DFT results

When PrSbTe (P4/nmm, tetragonal) (face: (0 0 1)) is calculated with r2SCAN, the area-weighted mean surface energy from the Wulff construction is 0.47 J/m², the area fraction of the dominant facet family in the Wulff shape is 48 %, the flatness of the equilibrium crystal shape is 1.63, the degree of elongation of the equilibrium particle shape is 1, the sphericity of the equilibrium crystal shape is 0.87 and the formation energy of a 5 nm nanoparticle is -1.259 eV atom⁻¹.
We ran r2SCAN on RbYHf2O6 (P21/c) and found that its area-weighted mean surface energy from the Wulff construction is 0.38 J/m², its area fraction of the dominant facet family in the Wulff shape is 79 %, its flatness of the equilibrium crystal shape is 6.6, its degree of elongation of the equilibrium particle shape is 1.08, its sphericity of the equilibrium crystal shape is 0.53 and its formation energy of a 5 nm nanoparticle is -3.421 eV atom⁻¹.
We ran r2SCAN on Sc4Y3LiSi3Te (P4/nmm, tetragonal) and found that its area-weighted mean surface energy from the Wulff construction is 0.47 J/m², its area fraction of the dominant facet family in the Wulff shape is 72 %, its flatness of the equilibrium crystal shape is 4.87, its degree of elongation of the equilibrium particle shape is 1, its sphericity of the equilibrium crystal shape is 0.62 and its formation energy of a 5 nm nanoparticle is -0.660 eV atom⁻¹.
When Cu2Sb-type MnAlGe (P4/nmm) is calculated with r2SCAN, the area-weighted mean surface energy from the Wulff construction is 1.25 J/m², the area fraction of the dominant facet family in the Wulff shape is 53 %, the flatness of the equilibrium crystal shape is 1, the degree of elongation of the equilibrium particle shape is 1.09, the sphericity of the equilibrium crystal shape is 0.93 and the formation energy of a 5 nm nanoparticle is -0.047 eV atom⁻¹.